Simulation summary

[r2SCAN+rVV10] initially bare α-quartz SiO2(0001), closed by siloxane bridges, after replacing 3.5 O per nm² by S, A = 1.44 nm² per surface cell (remark: from a provisional projection): average ICOHP of the intact Si–O back bonds before surface modification (lifted surface Si bonded to 2 added S) = -9.09 eV, mean ICOHP after surface treatment for the intact silicon–oxygen back bonds of a lifted surface Si attached to 2 added S = -8.24 eV